Computed values

HSE06 predicts that the intermetallic LaScAgGa(110) surface [F-43m, No. 216] (5.1 Å film) has an electron affinity of 2.71 eV.
AM05 predicts that the intermetallic Cr3Al4(100) surface [I4/mmm, No. 139] (4.5 Å film) (remark: doubtful) has an E_vac − EF of 3.63 eV.
r²SCAN predicts that a neutral N monovacancy (V_N) (site 2 of 2) in tantalum tungsten nitride (TaWN) [P31m, No. 157] (27-atom cell, from the pure elements) has an energy of formation of 2.11 eV.
rev-vdW-DF2 predicts that SrCa8Pd6 [R-3] (remark: doubtful: it includes the strain energy of another functional's geometry) has a formation energy from the elements of -0.52 eV/atom.
PBEsol predicts that the InAlPSb(010) surface [Cc, No. 9] (12.7 Å film) has a computed minimum direct band gap of 1.244 eV.
r²SCAN predicts that intermetallic NbMo15 [Pm-3m, No. 221] has a unit-cell parameter a of 6.316 Å.
mBEEF predicts that the intermetallic LaPtPdGa2(100) surface [P4/nmm, No. 129] (6.5 Å film) has an E_vac − EF of 3.88 eV.
r²SCAN predicts that the K2N2F(010) surface [C2/m, No. 12] (5.7 Å film) has a surface energy per unit area of 0.32 J/m².
r²SCAN gives intermetallic CrFe2Pd8 [C2/m, No. 12] (remark: not the ground state) a mean atomic volume of 14.6 Å³ per atom.
PBEsol+DMFT gives tetrataenite (NiFe) a largest long-lived d-shell local moment in the paramagnetic state of 2.232 Bohr magnetons and a largest instantaneous d-shell magnetic moment of 2.585 Bohr magnetons.
PET-MAD-S 1.6 (machine-learned potential) predicts that substitutional Lu on the Y site (Lu_Y) (15-fold site) in yttrium silicide (Y5Si3) [P63/mcm, No. 193] (1 in 20) has a ΔE_sub of 0.16 eV.
PBEsol predicts that manganese zinc carbide (Mn2ZnC) [P63/mmc, No. 194] has an elastic constant C13 of 114.1 GPa, an elastic constant C33 of 295.1 GPa, an elastic constant C44 of 97.84 GPa, a highest spin moment of any atom of 1.848 Bohr magnetons and a νH of 0.271.
PBEsol predicts that intermetallic Ta3Mo5 [I4mm, No. 107] has a near-Fermi-level density of states (DOS, window half-width ≈ 0.4 eV) of 0.520 states/eV per atom.
PET-OMat-S (machine-learned potential) gives Sc2V2GeSi [P4mm, No. 99] (remark: doubtful: the cell is unstable against strain in DFT) an elastic constant C11 of 122.2 GPa, an elastic constant C12 of 129.8 GPa, an elastic constant C13 of 70.48 GPa, an elastic constant C33 of 214.4 GPa and an elastic constant C44 of 65.67 GPa.
HSE06 predicts that Rb2K4Tl2SeCl7 [P1] (far pair) has a d_min(Se–Se) of 4.947 Å.
v2-sregTM gives substitutional Os on the Fe site (Os_Fe) in barium ruthenium iron oxide (Ba2RuFeO6) [Fm-3m, No. 225] (1 in 4) (remark: not the ground state; doubtful) a near-Fermi-level density of states (DOS, window half-width ≈ 0.4 eV) of 0.341 states/eV per atom, a spin polarisation in the vicinity of the Fermi level of -13.54 %, a net spin magnetic moment per cell of 22.41 Bohr magnetons and a highest spin moment of any atom of 3.812 Bohr magnetons.